DFT results

[DFT-PBEsol] orthorhombic MgTiH₃ in Cmcm: density of states within about 0.2 eV of the Fermi energy = 0.335 states/eV per atom
[DFT-PBE] rock-salt zirconium monocarbide in Fm3̄m: density of states within about 0.2 eV of the Fermi energy = 0.151 states/eV per atom, Fermi-surface average of vF = 5.637 10⁵ m/s